DFT results

crystal & system & theory & remark & quadrupole coupling C_Q of ⁶⁷Zn [MHz] \\
\hline
low-density amorphous InGaZnO$_4$ (5.53 g/cm³) & Zn atom (bonded to 4 O at 1.94 to 2.04 Å) (the 2nd highest in coupling of 3 such), sample 1, generated by quenching, no defect introduced & LAK on r2SCAN geometries & such values missed their lab check; a learned potential made the glass & 12.8 \\